With r2SCAN, we obtain for the Na_i-Pt_Si complex in diamond cubic Si (N↑ − N↓ equivalent to 1 μB at q = +2 and 0 μB at q = +1) (remark: the spin is unsure; the pair isn't bound at some charges; one charge would lose its carrier to a band; the carrier changes its orbital on the way; from an extrapolated curve; such barriers missed their lab check, and real ones can be far lower) a height of the crossing point above the initial-state minimum in the configuration coordinate diagram, hole capture at q = +1 of 0.10 eV.
Calculations on an Os_Si center in 4H-SiC (Si_h site, net magnetic moment 0 μB when the charge is 0 and 1 μB when it is -1) with r2SCAN (remark: such barriers missed their lab check, and real ones can be far lower) yield a ΔE_b for electron capture, q = 0 (classical, from potential energy curves along the configuration coordinate) of 0.00 eV and an E_b (Marcus), electron capture, q = 0 of 0.00 eV.
Calculations on a Sn_Hf center in m-HfO2 (N↑ − N↓ equivalent to 0 μB at q = 0 and 1 μB at q = -1) with HISS (remark: one charge is never the lowest (negative U); from an extrapolated curve; such barriers missed their lab check, and real ones can be far lower) yield a ΔE_b for electron capture, q = 0 (classical, from potential energy curves along the configuration coordinate) of 0.02 eV and an E_b (Marcus), electron capture, q = 0 of 0.03 eV.
With r2SCAN, we obtain for a W_Ga center in monoclinic Ga2O3 (Ga site with O coordination number 6 and average bond distance 2.00 Å, supercell moment 2 μB for charge +1, 3 μB for charge 0) (remark: one charge would lose its carrier to a band; the host also self-traps holes; from an extrapolated curve; such barriers missed their lab check, and real ones can be far lower) a height of the crossing point above the initial-state minimum in the configuration coordinate diagram, hole capture at q = 0 of 1.68 eV and a ΔE_b for h⁺ capture (Marcus), initial charge state 0 of 1.84 eV.
Calculations on an As_O center in α-quartz SiO2 (N↑ − N↓ equivalent to 1 μB at q = 0 and 0 μB at q = -1) with DD-r2SCAN (remark: a lower state was found; such barriers missed their lab check, and real ones can be far lower) yield a ΔE_b for electron capture, q = 0 (classical, from potential energy curves along the configuration coordinate) of 1.87 eV and an E_b (Marcus), electron capture, q = 0 of 1.76 eV.
With HSE06, we obtain for a Pd_Ga center in hexagonal GaN (N↑ − N↓ equivalent to 2 μB at q = +1 and 3 μB at q = 0) (remark: such barriers missed their lab check, and real ones can be far lower) a ΔE_b for electron capture, q = +1 (classical, from potential energy curves along the configuration coordinate) of 1.83 eV, an E_b (Marcus), electron capture, q = +1 of 2.42 eV and a ΔE_b for h⁺ capture (Marcus), initial charge state 0 of 0.00 eV.
With r2SCAN, we obtain for As on N's site in beta-Si3N4 (space group P63/m) (on the N site with 3 Si neighbours at a mean 1.73 Å, net spin 0 μB at charge +2 and 1 μB at charge +1) (remark: one charge is never the lowest (negative U); from an extrapolated curve; such barriers missed their lab check, and real ones can be far lower) a ΔE_b for electron capture, q = +2 (classical, from potential energy curves along the configuration coordinate) of 1.71 eV.
Calculations on a Mo_Zr center in monoclinic ZrO2 (space group P2_1/c) (N↑ − N↓ equivalent to 1 μB at q = +1 and 2 μB at q = 0) with HISS (remark: the host also self-traps holes; from an extrapolated curve; such barriers missed their lab check, and real ones can be far lower) yield a height of the crossing point above the initial-state minimum in the configuration coordinate diagram, hole capture at q = 0 of 1.06 eV.